First-principles data

* BaSrMg (space group F-43m): rev-vdW-DF2 mean atomic volume 51 A^3/atom
* Na5HBr3F (space group Cm): r²SCAN mean atomic volume 21 A^3/atom